Simulation summary

trigonal MnNbCl6 in P-31c by r²SCAN+U => density 2.77 g/cm³, energy above competing phases 33 meV/atom
beta-Al2TiO5 by PBE0 => volume 10.1 Å³/atom